First-principles data

crystal  symmetry  system  functional  result
YCd$_2$ intermetallic  #191  -  DFT-PBEsol  lowest zone-center optical phonon frequency (negative if imaginary) 70.19 cm-1
francium calcium chloride (Fr$_2$CaCl$_4$)  #139  -  DFT-r2SCAN  lowest zone-center optical phonon frequency (negative if imaginary) 31.52 cm-1
titanium palladium antimonide (TiPd$_2$Sb)  #123  -  PET-OMAD-S (machine-learned potential)  lowest zone-center optical phonon frequency (negative if imaginary) 47.45 cm-1
orthorhombic LaInO3  Pnma  -  DFT-PBEsol  lowest zone-center optical phonon frequency (negative if imaginary) 66.99 cm-1; mean electronic dielectric constant ε$_∞$ 4.949; long-wavelength index of refraction (isotropic average) 2.225
AgAu$_5$Cd$_2$ intermetallic  #139  -  PET-MAD-S 1.6 (machine-learned potential)  lowest zone-center optical phonon frequency (negative if imaginary) 53.55 cm-1
Mg$_3$TaPd$_4$ intermetallic  #123  -  DFT-PBEsol  lowest zone-center optical phonon frequency (negative if imaginary) 59.69 cm-1; basal-plane ρ$_e$-ph at room temperature 14.61 μΩ·cm; phonon contribution to the c-axis resistivity at room temperature 11.06 μΩ·cm; electron-phonon coupling constant λ 0.398; 300 K electron mean free path 12.85 nm
Al$_4$PAs$_2$Sb  #121  +3% [100] uniaxial strain, lateral dimensions fixed  DFT-PBEsol  lowest zone-center optical phonon frequency (negative if imaginary) 87.67 cm-1
Hf2SnS2Se4  P3m1  +2% uniaxial strain along [11-20], other dimensions held  r2SCAN+D3(BJ)  lowest zone-center optical phonon frequency (negative if imaginary) 16.53 cm-1